{"formula": "monoclinic InGeBi", "sg": "Cm", "xc": "DFT-LDA", "electronic density of states near the Fermi level (within about 0.2 eV) [states/eV per atom]": 0.526, "average Fermi velocity [10⁵ m/s]": 10.29}
{"formula": "Ti3AuZn2", "sg": "P4mm", "xc": "GGA-PBEsol", "basal-plane resistivity scaling figure of merit (ρ_0λ) [10⁻¹⁶ Ω m²]": 16.56, "bulk resistivity × MFP, c direction [10⁻¹⁶ Ω m²]": 259.7, "Poisson's ratio ν_H in the Hill approximation": 0.343}
{"formula": "monoclinic MgBeCd4Se2Te4", "sg": "C2", "xc": "r2SCAN meta-GGA", "ε_s": 9.9}
{"formula": "trigonal HfTaNb", "sg": "P3m1", "xc": "PET-OMat-S (machine-learned potential)", "lowest ω_opt(Γ) (< 0 if imaginary) [cm⁻¹]": 95.97}
{"formula": "trigonal LiFeF6", "sg": "P312", "xc": "GGA-PBEsol", "compression modulus [GPa]": 28}
{"formula": "PdNiIn", "sg": "P4/nmm", "case": "on the lattice of PdNiGe", "xc": "SevenNet-l3i5 (machine-learned potential)", "remark": "without LO-TO splitting", "ω_max(Γ) [cm⁻¹]": 271}
{"formula": "Sr2Ga3Al5", "sg": "P-4m2", "xc": "r2SCAN meta-GGA", "ρ_ab (phonon-limited, 300 K) [μΩ-cm]": 17.63, "phonon contribution to the c-axis resistivity at 300 K [μΩ-cm]": 90.88, "electron-phonon coupling parameter": 0.355, "electronic mean free path at T = 300 K [nm]": 10.24}
{"formula": "rhombohedral HgGa4P4Se", "sg": "R3m", "case": "+0.75% biaxial strain in the (0001) plane", "xc": "r2SCAN+D3(BJ)", "strain-induced change in total energy [meV/atom]": 1.308, "mean in-plane normal stress in the tension-positive convention [GPa]": 1.278}
{"formula": "tetragonal MgZr2Rh", "sg": "P4mm", "case": "+1% uniaxial strain along [110]", "xc": "r2SCAN meta-GGA", "unit-cell parameter a [Å]": 3.265, "lattice parameter c [Å]": 7.408, "density ρ [g/cc]": 6.513, "mean nearest-neighbor separation [Å]": 2.842, "minimum first-shell coordination distance d_min of Zr [Å]": 2.740, "maximum first-shell Zr–neighbour separation r_max [Å]": 3.815}
{"formula": "cubic LaPtSb", "sg": "F-43m", "xc": "HSE06 hybrid DFT", "calculated smallest valence-to-conduction band gap at the same k-point [eV]": 0.812}
{"formula": "tetragonal Ti2PdPtGe2", "sg": "P-4m2", "xc": "r2SCAN0", "mean atomic volume [Å^3/atom]": 17.0}
{"formula": "monoclinic Ca2MgS3", "sg": "Cc", "xc": "r2SCAN meta-GGA", "density ρ [g/cc]": 1.987, "mean nearest-neighbor separation [Å]": 2.546, "unit-cell parameter a [Å]": 7.392, "cell length b [Å]": 13.02, "lattice parameter c [Å]": 7.320, "∠(a, c) of the conventional cell [deg]": 107.8}